Calculated properties

Q: What does DFT-r2SCAN give for a neutral Y vacancy (12-fold site) in Y2Ge (P31m) (27-atom cell)?
A: The D(E) averaged from about 0.4 eV below to about 0.4 eV above E_F is 1.006 states/eV per atom.

Q: What does DFT (LDA) give for Co at the Ni position in Ni2SnU2 (P4/mbm) (25% Co-doped)?
A: The D(E) averaged from about 0.4 eV below to about 0.4 eV above E_F is 2.035 states/eV per atom, the spin polarization near the Fermi level is 12.77 %, the net spin magnetic moment per cell is 1.676 μ_B and the largest atomic spin magnetic moment is 0.430 μ_B.

Q: What does rMS-RPBEl give for Ti substituting for Zr in Hf2ZrRhAu2Al3 (Amm2) (1 in 4)?
A: The D(E) averaged from about 0.4 eV below to about 0.4 eV above E_F is 0.527 states/eV per atom.

Q: What does TM give for Mg6Si3Ge (Amm2)?
A: The D(E) averaged from about 0.4 eV below to about 0.4 eV above E_F is 0.282 states/eV per atom and the mixing energy relative to Mg3Si2 and Mg3Ge2 in the P4/mbm structure is 0.068 meV per atom.

Q: What does DFT-HSE06 give for a neutral W vacancy (next to 9 Nb and 5 W) in Nb4W3 (P1) (cell size N_atoms = 35)?
A: The D(E) averaged from about 0.4 eV below to about 0.4 eV above E_F is 0.688 states/eV per atom.

Task: estimate the DFT-r2SCAN result for Nb2IrSi2 (C2/m).
Answer: D(E) averaged from about 0.4 eV below to about 0.4 eV above E_F 0.439 states/eV per atom

Task: estimate the DFT-PBEsol result for Cu6MgSi2 (P4/mmm).
Answer: D(E) averaged from about 0.4 eV below to about 0.4 eV above E_F 0.292 states/eV per atom

Q: What does r2SCAN+D3(BJ) give for 1T'-MoTe2?
A: The D(E) averaged from about 0.4 eV below to about 0.4 eV above E_F is 0.302 states/eV per atom.